Calculated properties

DFT-r2SCAN predicts that triclinic lanthanum yttrium oxide La5Y11O24 in P1 has a bulk modulus of 136 GPa. DFT-r2SCAN predicts that orthorhombic lanthanum magnesium boride LaMgB in Cmcm has an electrons per atom (filled shells, La 5d) of 2.4, a band centre from the Fermi level (filled shells, La 5d) of -1.67 eV, an electrons per atom (filled shells, La 4f) of 0.1, a band centre from the Fermi level (filled shells, La 4f) of -1.42 eV, an electrons per atom (filled shells, B 2p) of 2.4 and a band centre from the Fermi level (filled shells, B 2p) of -3.38 eV.